Calculated properties

Formula & System & Theory & Remark & Enthalpy of mixing from the two-dimensional end members BiOCl and YOCl of the same structure type [meV/atom] \\
\hline
Bi3YO4Cl4 & freestanding sheet & DFT (PBE) & doubtful: it includes the strain energy of another functional's geometry & 9.856 \\